[r2SCAN] WO3 (space group R3m, No. 160): min. optical phonon freq. = 236 1/cm, width of the negative-permittivity region between 770 and 1250 cm⁻¹ = 201 1/cm